| Crystal | Space group | Case | Method | Remark | Result |
|---|---|---|---|---|---|
| PdCuTe4 | P2/m, no. 10 | neutral hydrogen at an interstitial site, pure-element reservoirs, 24-atom supercell | HSE06 | doubtful: it includes the strain energy of another functional's geometry | ΔEf 0.8 eV |
| ScNi2B2C | - | (100)-cut slab, ~8 Å thick, indexed on the ordered crystal's axes | HSE06 | - | calculated electronic band gap 0.0 eV |